Be4ZnCdSe6 [P1] / DFT (r2SCAN) / computed bandgap energy: 3.08 eV
CaSe2 [I4/mcm] / DFT (r2SCAN) / computed bandgap energy: 0.76 eV
hexagonal cadmium monosulfide [P63mc] / GW (G0W0 from HSE06) / computed bandgap energy: 2.40 eV; vs measured: CdS (cubic, F-43m): band gap = 2.41 eV
MoNi2Al [P4/mmm], on the lattice of MoRu2Al / SCAN+rVV10 / computed bandgap energy: 0.00 eV